PBEsol gives Hf2Ir2BiSb [P-4m2] a mixing energy relative to HfIrSb and HfIrBi in the F-43m structure of 3.126 meV/atom.
r2SCAN-L gives Bi3Hf4Ir4Sb [P-43m] a mixing energy relative to HfIrSb and HfIrBi in the F-43m structure of 3.005 meV/atom.